Formula; Case; Theory; Remark; Result
CH2NH2_ads on ruthenium (0001); -; RPBE//rev-vdW-DF2; the same calculation in rev-vdW-DF2 missed its lab check; E_form (ref. CH4(g), NH3(g), H2(g)) 1.11 eV
H adatom on the Mo(110) surface with an initial N areal density of 8.0 nm⁻²; slab cell with a surface area of 1.12 nm²; optB88-vdW//rev-vdW-DF2; the same calculation in rev-vdW-DF2 missed its lab check on clean surfaces; "E_form (ref. H2(g)) -0.26 eV; adsorption energy penalty vs. the clean surface (positive = weaker binding) 0.41 eV"